First-principles data

* Sr2Ag12In5 (R-3m): r2SCAN meta-GGA mean Bader atomic volume of strontium 20.1 Å3, mean Bader atomic volume of silver 21.6 Å3, mean Bader atomic volume of indium 21.4 Å3
* Sc4ZnGaO (#63): r2SCAN meta-GGA ωp 1.82 eV, root-mean-square Fermi velocity 2.21 ×10⁵ m/s, ρ·λ 36.4 ×10⁻¹⁶ Ω m², plasma frequency along the direction where it is lowest 1.67 eV, largest principal value of ωp 1.91 eV, electrical resistivity times electron mean free path (ρ·λ) for transport along the best axis 33.0 ×10⁻¹⁶ Ω m²
* W2Rh3Pt3 (#6): r2SCAN meta-GGA mean Bader charge on tungsten atoms 1.27 e, mean Bader charge on rhodium atoms -0.23 e, mean Bader charge on platinum atoms -0.62 e
* BaNiCuGa (#160): r2SCAN meta-GGA electric field gradient Vzz at Ba -17.6 ×10²¹ V/m², Ba quadrupolar asymmetry parameter ηQ 0.00, magnitude of e²qQ/h at the Ba site 101 MHz, highest-frequency Ba NQR line 50.3 MHz, electric field gradient Vzz at Ni 4.92 ×10²¹ V/m², Ni quadrupolar asymmetry parameter ηQ 0.00
* CsYMnS3 (#63): r2SCAN+rVV10 mean Bader charge on cesium atoms 0.82 e, mean Bader charge on yttrium atoms 2.01 e, mean Bader charge on manganese atoms 1.12 e, mean Bader charge on sulfur atoms -1.32 e
* Zn5Se4S (#156): r2SCAN meta-GGA mean Bader charge on zinc atoms 0.86 e, mean Bader charge on selenium atoms -0.84 e, mean Bader charge on sulfur atoms -0.97 e
* Rb6ZnCoO5 (Cm): r2SCAN+U number of 4p electrons per rubidium atom in filled states 5.9, Rb 4p-band center vs. VBM (occupied states) -11.25 eV, number of 3d electrons per zinc atom in filled states 9.9, Zn 3d-band center vs. VBM (occupied states) -5.54 eV, number of 3d electrons per cobalt atom in filled states 7.2, Co 3d-band center vs. VBM (occupied states) -2.92 eV
* Ra2BiFeO6 (#225): r2SCAN+U E_hull 0.0 meV atom⁻¹, crystal density 9.20 g/cc, heat of formation with spin-orbit effects included -2.039 eV atom⁻¹
* BaLa2TiN4 (Cmcm): r2SCAN shifted to the HSE06 gap static refractive index n(0) 2.61, high-frequency dielectric constant 6.79, index of refraction at 589 nm 2.91, zero-frequency electronic birefringence Δn(0) 0.069, double refraction for 589 nm light 0.065, direct optical absorption onset E_onset at 1 μm⁻¹ 2.17 eV
* ZnVTeO6 (#15): r2SCAN meta-GGA magnetic moment per atom 0.11 μ_B/atom
* NbPd2Se3 (#11): r2SCAN+rVV10 number of 4d electrons per palladium atom in filled states 9.1, normalized first moment of the occupied Pd 4d projected density of states about EF -3.04 eV, number of 4d electrons per niobium atom in filled states 4.1, normalized first moment of the occupied Nb 4d projected density of states about EF -3.10 eV, number of 4p electrons per selenium atom in filled states 4.3, normalized first moment of the occupied Se 4p projected density of states about EF -3.50 eV
* Ca4PdAu3 (Pmm2): r2SCAN meta-GGA interband ε2 at 3 eV 7.0, interband ε2 at 5 eV 4.3